{"formula": "VTe5", "sg": "Cmcm", "xc": "PBEsol", "net magnetic moment μ [μB per atom]": 0.16}
{"formula": "tetragonal CoNi₂Pt", "sg": "P4mm, tetragonal", "xc": "optB88-vdW", "net magnetic moment μ [μB per atom]": 0.82}
{"formula": "CuGd", "case": "(110)-cut slab, t ≈ 12 Å, outermost Cu atoms replaced with Mg", "xc": "PBEsol", "net magnetic moment μ [μB per atom]": 3.66}
{"formula": "trigonal O₆Pt₂Ru", "sg": "P3̄1m, trigonal", "xc": "HLE17", "net magnetic moment μ [μB per atom]": 0.07}
{"formula": "Ti4Ir2Co", "sg": "R-3m", "case": "(0001) surface, 13.8 Å film", "xc": "HSE06", "net magnetic moment μ [μB per atom]": 0.16}
{"formula": "MgHg2MnTe4", "sg": "P-4m2", "xc": "PBEsol", "net magnetic moment μ [μB per atom]": 0.62}
{"formula": "Co2NiAg", "sg": "I4/mmm", "xc": "HSE06", "net magnetic moment μ [μB per atom]": 1.20}
{"formula": "monoclinic HfO₆V₂", "sg": "C2/m, monoclinic", "xc": "HISS", "net magnetic moment μ [μB per atom]": 0.22}